Calculated properties

1. CeIrSb [Pnma], Ge at the Sb position, 1 in every 8 substituted: r2SCAN lattice constant a 7.256 Å, lattice constant b 4.543 Å, lattice constant c 7.893 Å, mean distance from the doped site to its 4 nearest neighbours 2.628 Å, change in volume per atom -1.377 %
2. BiSbOS₂ [P4/nmm], P at the S position (1-fold site), with 12.5% phosphorus: HSE06+D3(BJ) (remark: doubtful) net spin moment of the cell 0.111 μB, largest spin moment on one atom 0.042 μB, calculated widest gap near the Fermi level 0.263 eV
3. Al₂InGaP₃Sb [Amm2]: HSE06 bulk modulus 74 GPa
4. Mn₃Ge [P6₃/mmc], (0001) surface plane, t_film = 8.2 Å: PBEsol work function 4.7 eV
5. LaIrZn [P6̄2m]: PBEsol density of states within about 0.4 eV of the Fermi level 0.498 states/eV per atom
6. Sr₂PdNiAs₄ [Amm2], (010) surface plane, t_film = 11.1 Å: r2SCAN work function 3.6 eV
7. Y3Pd8Au [Cm], Ag substituting for Pd (site 4 of 4), 1 in 24: HSE06 density of states within about 0.4 eV of the Fermi level 0.282 states/eV per atom
8. La₂YPt₄Ga₃ [C222], neutral Ga antisite on the Pt site (site 3 of 3), periodic cell with 30 atoms: PBEsol density of states within about 0.4 eV of the Fermi level 0.643 states/eV per atom